Compound; Case; Functional; Remark; Result
chd adsorbed on Mo(110) precovered with 1.7 PhEt per nm²; 1.75 nm² cell, PhEt: ethylbenzene, chd: 1,3-cyclohexadiene; optB88-vdW//rev-vdW-DF2; "the same calculation in rev-vdW-DF2 missed its lab check on clean surfaces; the search may have missed a lower arrangement of the layer"; energy of adsorption (negative = exothermic) -2.12 eV
RuCp2/Au(111) (clean surface); molecularly adsorbed at 0.86 per nm²; r2SCAN+rVV10; "this method missed its lab check; the real surface's reconstruction is left out"; adsorption energy, defined as E(adsorbate/surface) − E(surface) − E(free adsorbate) -0.82 eV
ZrCl₄ on SH/H-terminated Ge(100)-(2×1), one of each per dimer, with the SH groups all on one side of the dimer row; molecularly adsorbed at 0.78 per nm²; HSE06-D3//r2SCAN+rVV10; not checked against measurements; adsorption energy, defined as E(adsorbate/surface) − E(surface) − E(free adsorbate) -1.13 eV
GaMe3 adsorbed on GaN(0001), with three Cl for every four top Ga atoms; molecularly adsorbed at 0.95 per nm²; RPBE-D3//r2SCAN+rVV10; "not checked against measurements; partly dissociated, with a bond stretched by over 18%; the slab has an unscreened polarization field; at best metastable, as a reacted form is lower in r2SCAN+rVV10; a bond of the surface opens"; adsorption energy, defined as E(adsorbate/surface) − E(surface) − E(free adsorbate) -0.52 eV
SiCl₂I₂ adsorbed on the NiSi (010) facet terminated by nickel and silicon (b axis shortest, c axis longest); -; rev-vdW-DF2; this method missed its lab check; "energy of adsorption (negative = exothermic) -0.86 eV; formation energy w.r.t. HCl(g) + SiH₄(g) + HI(g) + H₂(g) -3.73 eV"
Ru(CO)4 adsorbed on Ru/Si-terminated CsCl-type RuSi(110) precovered with 3.1 N(CH3)2 per nm²; slab cell with a surface area of 0.97 nm²; optB88-vdW//rev-vdW-DF2; "the same calculation in rev-vdW-DF2 missed its lab check on clean surfaces; the surface itself rearranges"; energy of adsorption (negative = exothermic) -3.49 eV
Zr(NMe2)4 adsorbed on bare bixbyite In2O3(111); molecularly adsorbed at 0.56 per nm²; rev-vdW-DF2//r2SCAN+rVV10; not checked against measurements; adsorption energy, defined as E(adsorbate/surface) − E(surface) − E(free adsorbate) -2.75 eV
H₂ adsorbate on the Al termination of RuAl(100) with an existing CH₃ adlayer (7.4 CH₃ nm⁻²); slab cell with a surface area of 1.07 nm²; optB88-vdW//rev-vdW-DF2; "the same calculation in rev-vdW-DF2 missed its lab check on clean surfaces; a stray imaginary mode, so a lower structure may lie near"; "energy of adsorption (negative = exothermic) -0.07 eV; E_ads − E_ads(clean surface), positive if weaker -0.01 eV"
BCl₃ adsorbate on an AlN(101̄0) slab whose top Al each carry one F and whose top N each carry one H; molecularly adsorbed at 1.08 per nm²; rev-vdW-DF2//r2SCAN+rVV10; "not checked against measurements; at best metastable, as a reacted form is lower in r2SCAN+rVV10"; adsorption energy, defined as E(adsorbate/surface) − E(surface) − E(free adsorbate) -0.38 eV
SiHCl₃ adsorbed on the Si-terminated NbSi₂(101̄2) surface pre-covered by 16.3 F nm⁻²; slab cell with a surface area of 1.53 nm²; RPBE//rev-vdW-DF2; "the same calculation in rev-vdW-DF2 missed its lab check on clean surfaces; the surface itself rearranges; the layer has a lower arrangement that the search missed; may include a further rebuilding of the surface"; energy of adsorption (negative = exothermic) 0.16 eV
Al(CH3)2Cl adsorbed on Al-terminated Al3Ti(110) precovered with 17.1 Al per nm²; 1.4 nm² cell; RPBE//rev-vdW-DF2; the same calculation in rev-vdW-DF2 missed its lab check on clean surfaces; energy of adsorption (negative = exothermic) -0.20 eV
octafluorocyclobutane adsorbed on bare InP(110); molecularly adsorbed at 0.68 per nm²; rev-vdW-DF2//r2SCAN+rVV10; the same calculation in r2SCAN+rVV10 missed its lab check; adsorption energy, defined as E(adsorbate/surface) − E(surface) − E(free adsorbate) -0.31 eV